crystal & system & method & remark & BE(O 1s) relative to E_vac of the surface prior to adsorption (single-line experimental calibration) [eV] & EB(O 1s) − EB(substrate O 1s) [eV] \\
\hline
amorphous SiO2 with 4.1 OH groups/nm² & surface O atom (bonded to Si, and to Mo of the adsorbate; 0.5 Å below the adsorbate-free surface's top heavy atom; one of 2 alike) beside the adsorbed product of the step O-H* + O-MoOCl3* → (O)2MoOCl2* + HCl (earlier: MoOCl4 binds at O-H and loses Cl as HCl), θ = 0.69 nm⁻² & PBEsol ΔSCF on r2SCAN+rVV10 geometries & its lab check passed, but had no case like this; one small patch, and a learned potential made the glass; the surface is metastable, as it has a lower form; the product may have lower forms & 537.78 & -0.38 \\
HfO2(-111) (monoclinic, hydroxylated, 2.3 terminal OH nm⁻² + 2.3 bridging OH nm⁻²) & surface O atom (bonded to 3 Hf, and to B of the adsorbate; 1.0 Å below the adsorbate-free surface's top heavy atom) beside intact adsorbed BF3, θ = 0.76 nm⁻² & PBEsol ΔSCF on r2SCAN+rVV10 geometries & its lab check passed, but had no case like this & 536.75 & 1.40 \\
bare, unpassivated (0001) surface of the α polymorph of Al2O3 & surface O atom (bonded to 3 Al, and to Si of the adsorbate; 0.1 Å below the adsorbate-free surface's top heavy atom; one of 3 alike) beside reacted SiF2 (split into Si (on O) and 2 × F (on Al)), θ = 0.73 nm⁻² & HSE06 ΔSCF on r2SCAN+rVV10 geometries & its lab check passed, but had no case like this; other products may be lower & 536.28 & 1.05 \\